Computed values

Formula  Space group  Functional  Mass per unit volume [g/cm^3]  Mean nearest-neighbour (NN) spacing [Å]  Unit cell dimension a [Å]  Unit cell dimension c [Å]  Mean Ti-site bond distance (CN = 4) [Å]
tetragonal HfZrTi2O8  I-4m2  PBEsol  5.665  1.844  6.756  6.338  1.793